* LaNi2Ga, (10-10) film, about 11 Å thick (on the ordered crystal's own axes), with Lu for the outermost La: HSE06 density of states within about 0.2 eV of the Fermi energy 0.546 states/eV per atom
* La3NiSn in P63/mmc, (10-10) surface plane, d_slab = 6.4 Å: HSE06 (remark: doubtful) density of states within about 0.2 eV of the Fermi energy 0.867 states/eV per atom